Within DFT-HSE06, Ti2V6C4AsP3 in Cm (remark: doubtful: it includes the strain energy of another functional's geometry) is found to have an energy of mixing ΔE_mix (reference states: TiV3C2P2 and TiV3C2As2, both in space group P3m1) of 6.768 meV/atom.